Simulation summary

Compound, Symmetry, System, Method, Remark, Result, observed
hexagonal Fe5Ge3, P63/mcm, -, optB86b-vdW, -, density of states within about 0.4 eV of the Fermi energy 0.977 states/eV per atom; spin polarization P close to the Fermi level -54.34 %; maximum local spin moment 1.940 μ_B, "Fe5Ge3 (B8_2, P63/mmc): ordered moment 2.4 μB (for Fe, 0 K, 2c site)"
hexagonal Ag2Al, P-62m, "neutral silver-on-aluminum antisite defect (Ag_Al) (site 2 of 2), periodic cell with 27 atoms", r²SCAN, doubtful, density of states within about 0.4 eV of the Fermi energy 0.190 states/eV per atom, -